Simulation summary

one Cl atom on free-standing pristine graphene was studied in transition-state theory on rev-vdW-DF2 on r2SCAN+rVV10 geometries (remark: not checked against measurements; bonds of the sheet break open; the atom probably desorbs more easily than it passes; rough, by a factor of ten or more; no tunnelling), where its log10 of the rate of crossing the barrier through the sheet in s⁻¹ (from where it lands, 25 °C) equals -209.8 and its log10 of the rate of crossing the barrier through the sheet in s⁻¹ (from where it lands, 400 °C) equals -87.0. Within transition-state theory on rev-vdW-DF2 on r2SCAN+rVV10 geometries, F (one atom) on suspended graphene with a 21.8° tilt boundary of pentagons and heptagons (remark: not checked against measurements; bonds of the sheet break open; the atom probably desorbs more easily than it passes; rough, by a factor of ten or more; no tunnelling) is found to have a log10 of the rate of crossing the barrier through the sheet in s⁻¹ (from where it lands, 25 °C) of -75.2 and a log10 of the rate of crossing the barrier through the sheet in s⁻¹ (from where it lands, 400 °C) of -26.4. an isolated Cl atom on free-standing pristine single-layer 1H-WSe2 was studied in transition-state theory on r2SCAN+rVV10 (remark: not checked against measurements; bonds of the sheet break open; new bonds form within the sheet; the atom probably desorbs more easily than it passes; rough, by a factor of ten or more; no tunnelling), where its log10 of the rate of crossing the barrier through the sheet in s⁻¹ (from where it lands, 25 °C) equals -102.0, its log10 of the prefactor for crossing the barrier through the sheet in s⁻¹ (from where it lands, 25 °C) equals 11.1, its log10 of the rate of crossing the barrier through the sheet in s⁻¹ (from where it lands, 400 °C) equals -38.9 and its log10 of the prefactor for crossing the barrier through the sheet in s⁻¹ (from where it lands, 400 °C) equals 11.2. a single Se atom on free-standing monolayer h-BN with a four-atom hole (one N and its three neighbours) whose 6 edge atoms are each terminated by one H was studied in transition-state theory on rev-vdW-DF2 on r2SCAN+rVV10 geometries (remark: not checked against measurements; the atom probably desorbs more easily than it passes; rough, by a factor of ten or more; no tunnelling), where its log10 of the rate of crossing the barrier through the sheet in s⁻¹ (from where it lands, 25 °C) equals -13.3 and its log10 of the rate of crossing the barrier through the sheet in s⁻¹ (from where it lands, 400 °C) equals 0.8. Within transition-state theory on HSE06-D3(BJ) on r2SCAN+rVV10 geometries, one Se atom on free-standing graphene with a divacancy rebuilt as three pentagons and three heptagons (remark: not checked against measurements; bonds of the sheet break open; the atom probably desorbs more easily than it passes; rough, by a factor of ten or more; no tunnelling) is found to have a log10 of the rate of crossing the barrier through the sheet in s⁻¹ (from where it lands, 25 °C) of -65.8 and a log10 of the rate of crossing the barrier through the sheet in s⁻¹ (from where it lands, 400 °C) of -22.8. one H atom on free-standing monolayer 1H-WSe2 lacking two Se atoms, one from each face and as near each other as possible was studied in transition-state theory on RPBE-D3(0) on r2SCAN+rVV10 geometries (remark: not checked against measurements; only between two bound sites, not for getting free; rough, by a factor of ten or more; no tunnelling), where its log10 of the rate of crossing the barrier through the sheet in s⁻¹ (from where it lands, 25 °C) equals 2.9 and its log10 of the rate of crossing the barrier through the sheet in s⁻¹ (from where it lands, 400 °C) equals 8.6. one Ar atom on free-standing monolayer 1H-WSe2 lacking two Se atoms, one from each face and as near each other as possible was studied in transition-state theory on rev-vdW-DF2 on r2SCAN+rVV10 geometries (remark: not checked against measurements; bonds of the sheet break open; new bonds form within the sheet; rough, by a factor of ten or more; no tunnelling), where its log10 of the rate of crossing the barrier through the sheet in s⁻¹ (per opening, from the gas at 1 bar, 25 °C) equals -88.0 and its log10 of the rate of crossing the barrier through the sheet in s⁻¹ (per opening, from the gas at 1 bar, 400 °C) equals -35.6.